Computed values

Q: What does PBEsol give for Cu<sub>2</sub>ZnZrSe<sub>3</sub>Te [No. 8]?
A: The average Zr-site bond length (4 nearest neighbors) is 2.688 Å.

Q: What does r²SCAN give for ZrGe<sub>2</sub>Si<sub>3</sub>N<sub>8</sub> [No. 9]?
A: The average Zr-site bond length (4 nearest neighbors) is 2.035 Å.